Within r2SCAN+rVV10, a free-standing ZrO₂ slab (parent phase: tetragonal P42/nmc, orientation: (001), cation layers: 6) (indexed on a 3.6 × 3.6 × 5.2 Å cell, with 1 × (O replaced by 2 F) on each face per 26 Å² cell) (remark: not checked against measurements; the film left that phase as it relaxed, and what it became depends on the search) is found to have a mean bond length of F bound to 2 cations (at the surface) of 2.14 Å, a mean Bader charge of F bound to 2 cations (at the surface) of -0.76 e, a mean bond length of O bound to 2 cations (at the surface) of 1.95 Å, a mean Bader charge of O bound to 2 cations (at the surface) of -1.16 e, a mean bond length of O bound to 3 cations (at the surface) of 2.14 Å and a mean Bader charge of O bound to 3 cations (at the surface) of -1.35 e.